{"compound": "Ni2Cu3Al5", "space_group": "P4/mmm", "system": "(110) surface, 6.2 Å film", "method": "GGA-PBE", "DOS near EF (about ±0.2 eV) [states/eV per atom]": 0.354}
{"compound": "monoclinic intermetallic W3Mo2(1 0 0)", "space_group": "C2/m, #12", "system": "19.2-Å-thick slab", "method": "DFT-LDA", "DOS near EF (about ±0.2 eV) [states/eV per atom]": 0.672}
{"compound": "Ga4Se3S3", "space_group": "P1", "method": "GGA-PBE", "average distance between S and its 2 nearest neighbours [Å]": 2.373}
{"compound": "rhombohedral Zn2Ti3O8 (zinc titanium oxide)", "space_group": "R-3m, #166", "system": "neutral vacancy on the O sublattice (4-fold site), 26-atom supercell, referenced to the pure elements", "method": "SevenNet-l3i5+D3(BJ) (machine-learned potential)", "formation enthalpy [eV]": 5.95}
{"compound": "cubic intermetallic CuAl3(1 1 1)", "space_group": "Pm-3m, #221", "system": "4.5-Å-thick slab", "method": "GGA-PBEsol", "γ_surf [J m⁻²]": 0.97}
{"compound": "rh-indium oxide(0001)", "system": "7.4-Å-thick slab", "method": "PBE+D3", "remark": "doubtful: it includes the strain energy of another functional's geometry", "γ_surf [J m⁻²]": 1.17}
{"compound": "Ag2InGaTe4", "space_group": "I-4", "method": "r²SCAN", "volume per atom [Å3/atom]": 32.3}
{"compound": "Si4C3Ge", "space_group": "P63mc", "system": "neutral Si vacancy (site 1 of 2), 32-atom cell", "method": "GGA-PBEsol", "remark": "doubtful: the moment doesn't fit the electron count, so bands are partly filled on this k-mesh", "computed energy of the lowest unoccupied state relative to the highest occupied state [eV]": 0.000}
{"compound": "orthorhombic K2PdAs2 (potassium palladium arsenide)", "space_group": "Cmcm, #63", "system": "(1 0 0) slab, 6.6-Å-thick slab", "method": "r²SCAN", "ionization potential [eV]": 1.81}
{"compound": "CuPt-ordered InGaSb2(11-20)", "system": "4.4-Å-thick slab", "method": "PET-OMat-S (machine-learned potential)", "γ_surf [J m⁻²]": 0.32}
{"compound": "trigonal TiSSe", "space_group": "P3m1, #156", "method": "optB88-vdW", "DOS near EF (about ±0.2 eV) [states/eV per atom]": 0.259}
{"compound": "orthorhombic BaCaSi4 (barium calcium silicide)", "space_group": "C2221, #20", "method": "WC", "DOS near EF (about ±0.4 eV) [states/eV per atom]": 0.233}